First-principles data

Formula  Symmetry  Functional  Result
F$_{8}$Pd$_{2}$Sr  C2/m  r2SCAN meta-GGA  electrons per atom (filled shells, Pd 4d) 7.9; band centre from the valence band top (filled shells, Pd 4d) -2.44 eV; electrons per atom (filled shells, F 2p) 5.6; band centre from the valence band top (filled shells, F 2p) -3.01 eV
C$_{20}$H$_{22}$Mo$_{2}$N$_{2}$O$_{8}$  P$\bar{1}$  r2SCAN+rVV10  bulk over shear modulus 1.75; longitudinal sound speed 3.49 km/s; transverse sound speed 1.99 km/s; mean sound speed 2.21 km/s; Debye temperature 310 K; minimum lattice thermal conductivity 0.92 W/(m K)
AlInMg$_{4}$Pt$_{2}$  P$\bar{6}$m2  r2SCAN meta-GGA  theoretical band gap 0.00 eV
AuGeLaSr  F$\bar{4}$3m  r2SCAN meta-GGA  plasma frequency 1.09 eV; rms Fermi velocity 4.69 ×10⁵ m/s; resistivity times mean free path 213 ×10⁻¹⁶ Ω m²
Cu$_{14}$NiSn  Amm2  r2SCAN meta-GGA  mean Bader basin volume (Ni) 12.0 Å³; mean Bader basin volume (Cu) 11.7 Å³; mean Bader basin volume (Sn) 15.6 Å³
CoRuS$_{2}$  P$\bar{4}$m2  r2SCAN+rVV10  states at the Fermi level 0.33 per eV per atom
Co3OF5  Amm2  r2SCAN+U  magnetisation 0.11 T
AsCsZn  P$\bar{6}$m2  r2SCAN+rVV10  electron mass (in the ab plane) 0.082 m_e; electron mass (along c) 0.32 m_e
AgI$_{6}$LuRb$_{2}$  Fm$\bar{3}$m  HSE06 hybrid DFT  theoretical least direct gap 3.33 eV; theoretical band gap with spin-orbit coupling 2.96 eV; theoretical least direct gap with spin-orbit coupling 3.09 eV
LiPuS$_{4}$U  Imma  r2SCAN+rVV10  energy of formation -1.80 eV/atom
Cd3Te2S  P3m1  HSE06 hybrid DFT  theoretical least direct gap 0.99 eV; theoretical band gap with spin-orbit coupling 0.69 eV; theoretical least direct gap with spin-orbit coupling 0.69 eV
Ir$_{3}$La$_{2}$RuSi$_{4}$  P$\bar{4}$m2  r2SCAN meta-GGA  energy of formation -1.09 eV/atom
Ni2RuIr2  Immm  r2SCAN meta-GGA  unscreened plasma energy of free electrons 5.99 eV; least unscreened plasma energy over polarisations 5.25 eV; plasmonic quality −ε1/ε2 at 633 nm 0.72; sunlight absorbed by an opaque piece 23 %; daylight through a 10 nm film 10 %; width of hyperbolic range 0.00 eV
V4Cr3  R-3m  r2SCAN meta-GGA  volume 12.6 Å³/atom
Cu$_{9}$Ti  C2/m  r2SCAN meta-GGA  field gradient Vzz (Ti) -2.22 ×10²¹ V/m²; field gradient's asymmetry (Ti) 0.90; quadrupole coupling size (Ti) 13.2 MHz; highest NQR line (Ti) 2.59 MHz
Mg$_{2}$NSc$_{6}$  Fm$\bar{3}$m  r2SCAN meta-GGA  unscreened plasma energy of free electrons 1.81 eV; lowest plasmon 12.24 eV; plasmonic quality −ε1/ε2 at 633 nm 0.48; sunlight absorbed by an opaque piece 44 %; daylight through a 10 nm film 41 %; mean interband ε2 from 800 to 2500 nm 38
Ca$_{4}$Mg$_{3}$  R$\bar{3}$  r2SCAN meta-GGA  volume 32.9 Å³/atom
GaMn$_{3}$Rh$_{4}$  I4/mmm  r2SCAN meta-GGA  states at the Fermi level per eV per atom of its element (Mn 3d) 0.32; states at the Fermi level per eV per atom of its element (Rh 4d) 0.84; states at the Fermi level per eV per atom of its element (Ga 4s) 0.050; states at the Fermi level per eV per atom of its element (Ga 4p) 0.17
Al$_{2}$W  Cmcm  r2SCAN meta-GGA  wavelength (dip in reflectance) 600 nm; reflectance (dip in reflectance) 44 %
La4SnBi2  I-42d  r2SCAN+rVV10  states at Fermi level with spin-orbit coupling 0.74 per eV per atom
I$_{6}$In$_{2}$PbTl$_{2}$  C2/m  r2SCAN+rVV10  quadrupole coupling size (In) 15.3 MHz; highest NQR line (In) 2.54 MHz
CsRb2Cl3  P-3m1  HSE06 hybrid DFT  theoretical least direct gap 6.31 eV; theoretical band gap with spin-orbit coupling 6.27 eV
LiUBr6  C2  HSE06 hybrid DFT  theoretical band gap 2.72 eV
SrGaGeH  P3m1  r2SCAN + spin-orbit coupling  valence split off energy 0.18 eV; valence spin splitting 0.00 meV; conduction spin splitting 0.00 meV; conduction spin splitting coefficient α 0.22 eV Å